{"compound": "Hf2CaSnO6", "space_group": "Pmm2", "system": "at 6 GPa", "method": "DFT (PBEsol)", "lattice parameter along the a axis [angstrom]": 3.999, "unit-cell edge length b [angstrom]": 5.709, "unit-cell parameter c [angstrom]": 5.812, "mass per unit volume [g/cm³]": 7.657, "average nearest-neighbor distance ⟨dNN⟩ [angstrom]": 2.042, "mean bond length between the Sn site and its 12 nearest neighbours [angstrom]": 2.888}
{"compound": "ZnCdSeTe", "space_group": "Pmm2", "system": "+2% biaxial strain in the (001) plane, other dimensions held", "method": "PET-MAD-S 1.6 (machine-learned potential)", "E_strain [meV/atom]": 6.775, "avg. in-plane stress (+ = tension) [GPa]": 1.826}
{"compound": "Ga2PAs", "space_group": "R3m", "system": "on the lattice of In2PAs", "method": "DFT-LDA", "remark": "without LO-TO splitting", "top zone-centre optical mode [cm^-1]": 272}
{"compound": "Sn2Ge3SiN8", "space_group": "Cm", "system": "-1.2% uniaxial strain along [001]", "method": "DFT (PBEsol)", "remark": "doubtful", "hole effective mass (harmonic mean over directions) [m_0]": 0.834}
{"compound": "LuYCl6", "system": "2D sheet, +3% biaxial strain in its plane", "method": "DFT (PBE)", "electron affinity (EA) [eV]": 3.12}
{"compound": "Ag3Cl2F", "space_group": "I4/mmm", "method": "DFT (PBEsol)", "minimum optical phonon frequency ω_min at the Γ point (imaginary modes negative) [cm^-1]": 21.29, "average high-frequency dielectric constant": 5.270, "isotropically averaged refractive index n(λ → ∞)": 2.296}
{"compound": "L12 ZnPt3", "space_group": "Pm-3m", "method": "DFT (PBE)", "remark": "doubtful", "average vF [10⁵ m/s]": 3.818}
{"compound": "ZrSi3O8", "space_group": "R3m", "method": "revPBE", "formation enthalpy [eV/atom]": -2.68}
{"compound": "cubic caesium germanium iodide", "method": "r2SCAN meta-GGA", "formation enthalpy [eV/atom]": -1.04}
{"compound": "cubic perovskite calcium manganate", "system": "at 2.5 GPa", "method": "DFT (PBE)", "net magnetic moment μ [μ_B/atom]": 0.00}
{"compound": "GeSi5N8", "space_group": "Pm", "system": "-1.2% biaxial strain in the (010) plane", "method": "GFN1-xTB (tight binding)", "hole effective mass (harmonic mean over directions) [m_0]": 1.811, "E_strain [meV/atom]": 4.048, "avg. in-plane stress (+ = tension) [GPa]": -4.721}
{"compound": "Cd2Hg2S3Te", "space_group": "P3m1", "method": "MACE-MPA-0 (machine-learned potential)", "C44 [GPa]": 11.73, "VRH Poisson's ratio": 0.351, "longitudinal sound speed in the polycrystalline material [km/s]": 3.144, "isotropic aggregate VS [km/s]": 1.508, "Debye temperature ΘD from the average sound velocity [K]": 163.8}
{"compound": "Co8TaTi3", "space_group": "R3m", "method": "PET-OMat-S (machine-learned potential)", "mean atomic volume [Å³ per atom]": 12.3}
{"compound": "AgAl", "space_group": "Pm", "system": "+1.5% biaxial strain in the (001) plane", "method": "DFT-LDA", "density of states within about 0.2 eV of the Fermi energy [states/eV per atom]": 0.287}
{"compound": "YGdO3", "space_group": "P3m1", "method": "DFT (PBE)", "mean atomic volume [Å³ per atom]": 14.1}
{"compound": "VTaTi2C4", "space_group": "C2/m", "system": "-1.5% biaxial strain in the (001) plane", "method": "DFT (PBEsol)", "density of states within about 0.2 eV of the Fermi energy [states/eV per atom]": 0.356, "E_strain [meV/atom]": 10.23, "avg. in-plane stress (+ = tension) [GPa]": -10.62}